{"compound": "NH₂ on an a-SiO₂ slab with surface densities of 2.1 trimethylsiloxy and 2.1 OH per nm²", "system": "coverage 0.69 per nm², reacted: its N on 1 Si, CH3 came loose from the slab, and in the surface 1 Si-C bond opened", "method": "r2SCAN+rVV10", "remark": "not checked against measurements; one small patch, and a learned potential made the glass; the surface is metastable, as it has a lower form; other products may be lower", "energy of reactive adsorption from the gas phase, negative for exothermic adsorption [eV]": -1.01}
{"compound": "Si", "space_group": "Fd3̄m", "system": "ordered alloy with Ge substituting for 1 of 16 Si atoms, charge-neutral Si₁₅Ge cell with F4̄3m symmetry, sheared on the (111) plane in the [112̄] direction, remaining stresses relaxed to zero", "method": "r²SCAN", "change in volume when sheared to 21% strain [%]": -1.5, "change in volume when sheared to 24.5% strain [%]": -2.1, "change in volume when sheared to 28% strain [%]": -2.8, "change in volume when sheared to 31.5% strain [%]": -3.6, "change in volume when sheared to 33.2% strain [%]": -4.0, "change in volume when sheared to 34.1% strain [%]": -4.3}
{"compound": "gas-phase dissociative ionization e⁻ + MeC≡CMe → CH3CC⁺ (rearranged) + CH3 + 2 e⁻", "system": "parent molecule: 2-butyne", "method": "CCSD(T)//ωB97X-D3(BJ)", "thermodynamic energy threshold E_thr at 0 K [eV]": 13.99}
{"compound": "amorphous InGaZnO₄", "system": "O atom (bonded to 1 In and 2 Ga; 3.17 Å from the defect) at an O vacancy holding one H (charge +1; as H on metal; the missing O was bonded to 3 In and 1 Ga; nearest metals In at 1.9 Å, In at 2.1 Å, Ga at 2.4 Å, In at 2.4 Å and Ga at 3.3 Å)", "method": "LAK on r2SCAN geometries", "remark": "such values missed their lab check; a learned potential made the glass; includes a lasting rearrangement of the glass", "C_Q(¹⁷O) [MHz]": 4.57}
{"compound": "F/Mo(100) with 10.1 F atoms nm⁻² adsorbed on the originally clean surface", "system": "periodic surface cell, 0.79 nm² in area", "method": "RPBE//r2SCAN+rVV10", "remark": "r2SCAN+rVV10 missed its lab check on level shifts; r2SCAN+rVV10's magnetism here may be an artefact", "vacuum level relative to the Fermi level [eV]": 5.60, "change in work function from the unmodified surface [eV]": 1.69}
{"compound": "Sr₂N", "space_group": "R3̄m", "system": "r2SCAN lattice parameters and atomic positions", "method": "HSE", "remark": "without dispersion, so weakly bound layers or chains may lie too far apart", "Sharvin conductance per unit area through the (0001) plane [×10¹⁵ S/m²]": 0.0641, "Sharvin conductance per unit area through the (101̄0) plane [×10¹⁵ S/m²]": 0.248, "Sharvin conductance per unit area through the (112̄0) plane [×10¹⁵ S/m²]": 0.250, "Sharvin conductance per unit area through the (101̄1) plane [×10¹⁵ S/m²]": 0.246}
{"compound": "transformation of HF plus SiH(SiH₃)₂(OSiH₃) into SiHF(SiH₃)(OSiH₃) plus SiH₄ under aqueous conditions", "system": "purely implicit solvation in pure water, undissociated molecules at 1 M", "method": "ωB97M-V/SMD//B3LYP-D4", "remark": "checked against only a few measurements; the continuum hydrates HF too weakly", "reaction free energy at 25 °C [kJ/mol]": -142.1, "electronic reaction energy [kJ/mol]": -136.5}
{"compound": "Si₄₄N₆₂H₂₆ model of a-SiN:H with 20% hydrogen content", "system": "reaction Si-N + H2S → Si-SH + H-N of one molecule with one Si-N bond, one representative scissile bond of 1.77 Å making angles of 106° and 126° at N, first shells: 1 H and 3 N around the attacked Si, 3 Si around the leaving N", "method": "PBE0-D3(BJ) on r2SCAN+rVV10 geometries", "remark": "the glass is a bond-switching model", "theoretical gamma-point energy gap of the simulation cell before exposure to the molecule [eV]": 6.19, "theoretical zone-centre energy gap of the cell before the neighbouring molecule reacts [eV]": 5.37, "theoretical HOMO–LUMO gap of the product cell at Γ [eV]": 5.17}
{"compound": "a-InGaZnO (In:Ga:Zn = 4:2:3)", "system": "O vacancy (charge +1; the missing O was bonded to 1 In, 1 Ga and 1 Zn; nearest metals Ga at 1.7 Å, In at 2.3 Å, Zn at 2.4 Å, In at 2.9 Å and Zn at 3.2 Å)", "method": "r²SCAN", "remark": "not checked against measurements; a learned potential made the glass; it may ionize in a larger cell; this form is never the stable one in HSE06", "standard deviation of the full EPR spectrum due to In, Ga and H hyperfine splittings [mT]": 75.5, "standard deviation of the full EPR spectrum due to In, Ga and H hyperfine splittings excluding the largest-contributing nucleus [mT]": 32.5, "spin delocalization (participation ratio, fraction of the ~170-atom cell)": 0.046}
{"compound": "clean Cu(111)", "system": "reaction MoOF4 → MoOF3* + F*, 0.88 nm² of surface per supercell", "method": "rev-vdW-DF2//r2SCAN+rVV10", "remark": "not checked against measurements", "reaction energy from the separated reactants to the adsorbed products, with the surface annealed [eV]": 0.04}
{"compound": "a Wulff-shaped particle of tetragonal (P42/nmc) HfO2", "system": "bare, from bulk and surface energies alone", "method": "r2SCAN on r2SCAN+rVV10 geometries", "remark": "the same calculation in r2SCAN+rVV10 missed its lab check; rough under about 2 nm", "equivalent sphere diameter below which it is more stable than the monoclinic (P21/c) phase (at that phase's density) [nm]": 0.92}
{"compound": "Al(C₂H₅)₃Br adsorbed on the Al/Sc-terminated Al₃Sc(111) surface", "method": "RPBE//rev-vdW-DF2", "remark": "the same calculation in rev-vdW-DF2 missed its lab check", "formation energy referenced to solid Al and gas-phase HBr, CH₄ and H₂ [eV]": 3.67}
{"compound": "decomposition of adsorbed CH₃CO to adsorbed CH₃ and adsorbed CO on the W(110) surface", "method": "r2SCAN+rVV10//rev-vdW-DF2", "remark": "not checked against measurements", "reaction energy with each species adsorbed separately [eV]": -0.08}
{"compound": "gaseous (cyclopentadienyl)indium (InCp)", "system": "In atom (bonded to 5 C), isolated, in vacuum", "method": "r2SCAN ΔSCF on r2SCAN+rVV10 geometries", "remark": "its lab check passed, but lacked some of these elements", "indium 3d5/2 core-electron binding energy relative to that of In bonded to 3 C in an isolated In(CH₃)₃ molecule [eV]": 0.15, "initial-state part of the In 3d5/2 shift (relative to In bonded to 3 C in gaseous InMe3) [eV]": 0.11, "final-state (screening) part of the In 3d5/2 shift (relative to In bonded to 3 C in gaseous InMe3) [eV]": 0.04}
{"compound": "Cu(111) under a methylated silica monolayer that faces it with 4 Si–H groups per Si8O12 cell", "system": "low-k dielectric model", "method": "r2SCAN+rVV10", "remark": "not checked against measurements; an idealized interface", "adhesion work [J m-2]": 0.255}
{"compound": "gas-phase reaction e + NbF₃Cl₂ → NbF₃Cl + Cl⁺ + 2e", "method": "r2SCAN-D4//ωB97X-D3(BJ)", "remark": "not checked against measurements", "thermodynamic energy threshold E_thr at 0 K [eV]": 16.74}